First-principles data

ilmenite TiMgO₃, point defect Sb_{Mg}, 1 in 8 by DFT-PBE -> M_tot per cell 1 μ_B, highest spin moment of any atom 0.127 μ_B
AlYN₂ in P3m1, point defect C_{N} (site 6 of 6), 16.7% C by DFT-PBEsol -> M_tot per cell 0.934 μ_B, highest spin moment of any atom 0.300 μ_B
Ti₂ZrPb₃O₉ in Pmm2, point defect N_{O} (site 1 of 6), 11.1% N by DFT-PBE -> M_tot per cell 0.937 μ_B, highest spin moment of any atom 0.450 μ_B
beta-NaFeO2-type MgSiN₂, point defect Ga_{Si}, 1 in 8 by DFT-r2SCAN -> M_tot per cell 0.999 μ_B, highest spin moment of any atom 0.118 μ_B
LiCl in R-3m, Zn substituting for Li, under +1% of biaxial strain in the (111) plane, 1 in 16 by DFT-PBEsol -> M_tot per cell 1 μ_B, highest spin moment of any atom 0.423 μ_B
rock-salt PbSe in Fm-3m, neutral Se vacancy, 32-atom cell by DFT-PBEsol (remark: doubtful: the moment doesn't fit the electron count, so bands are partly filled on this k-mesh) -> M_tot per cell 0.750 μ_B, highest spin moment of any atom 0.025 μ_B
LiF₂H in R3̄m, point defect Cd_{Li}, 1 in 16 by BLYP -> M_tot per cell 1 μ_B, highest spin moment of any atom 0.503 μ_B
θ-Al₂O₃, point defect Zr_{Al} (4-fold site), 1 in 12 by DFT (LDA) -> M_tot per cell 0.999 μ_B
ordered Cd₀.₅Zn₀.₅O in Cm, point defect V_{Zn}[0], under +3% of biaxial strain in the (10-10) plane (on the ordered crystal's own axes), 36-atom cell by r2SCANh -> M_tot per cell 2 μ_B, highest spin moment of any atom 0.391 μ_B
ordered In₀.₈Al₀.₂P in Cm, point defect V_{In}[0] (site 1 of 4), 30-atom cell by DFT-PBEsol -> M_tot per cell 1.032 μ_B, highest spin moment of any atom 0.186 μ_B
GaInSeTe in P3m1, point defect Ge_{Ga} (next to 1 In and 3 Te), 1 in 8 by revPBE+D3(BJ) (remark: doubtful: the moment doesn't fit the electron count, so bands are partly filled on this k-mesh) -> M_tot per cell 0.556 μ_B, highest spin moment of any atom 0.074 μ_B
tetragonal ZrO₂, point defect P_{O}, 1 in 16 by DFT-PBEsol -> M_tot per cell 1 μ_B, highest spin moment of any atom 0.314 μ_B